IrPd₇ (space group Fm-3m), Ir-site Co (CoIr), 1 in 4
functional: DFT-PBEsol
remark: doubtful
DOS near E_F (about ±0.4 eV): 1.637 states/eV per atom

Hf₃Ti₂VN₆ (space group P3m1), neutral Ti monovacancy (v_{Ti}) (site 2 of 2), 48-atom cell
functional: DFT-PBEsol
remark: doubtful: the cells may differ in a second way, such as a distortion that only some of them made, so their differences needn't come from the stated change
DOS near E_F (about ±0.4 eV): 0.374 states/eV per atom